crystal, theory, remark, "log10(k1/s⁻¹), forward step, T = 200 °C", "log10(k1/s⁻¹), forward step, T = 300 °C", "log10(k1/s⁻¹), forward step, T = 400 °C", "log10 kb (s⁻¹ per site, unit coverages) at 300 °C"
CH₃C(O)CCHC(CCH)CH(CH)CH₂(ads) → CH₃C(O)CCHC(CCH)CH(C)CH₂(ads) + H(ads) on the Ru(101̄5) surface, harmonic transition-state theory on rev-vdW-DF2, this method missed its lab check on barriers, 9.9, 10.6, 11.0, 8.0